DFT results

Q: What does rev-vdW-DF2//r2SCAN+rVV10 give for the reaction HfCp(NMe2)3 → Hf(C5H5)(NMe2)2* + NMe2* (opening one of the surface's Si-N bonds; HfCp(NMe2)3 = (cyclopentadienyl)tris(dimethylamido)hafnium) on non-crystalline Si3N4 with areal densities of 4.3 F and 4.3 NH per square nanometre (1.16 nm² cell) (remark: r2SCAN+rVV10 missed its lab check on barriers; a higher saddle may lie on the way; crowded by its periodic images; its edge-sharing tetrahedra may be unusually reactive; one patch of a glass that a learned potential made; the saddle covers only part of the step; the slab has a lower form)?
A: The transition-state energy (relative to the separated reactants) is -0.64 eV.

Q: What does DFT (r2SCAN) give for an O atom (bonded to 3 In; 3.63 Å from the defect) at an O vacancy holding one H (charge +1; as H on metal; the missing O was bonded to 3 In; nearest metals In at 1.9 Å, In at 2.3 Å, In at 2.4 Å, In at 3.4 Å and In at 4.0 Å) in a-In2O3 (remark: not checked against measurements; a learned potential made the glass; without the cell's charged background, about 0.2 eV higher per unit of positive charge; with the core hole its sign may differ)?
A: The initial-state O 1s binding-energy shift (relative to its element's mean in the defect-free film) is -0.05 eV and the initial-state O 1s binding-energy shift (relative to the same atom without the defect) is 0.00 eV.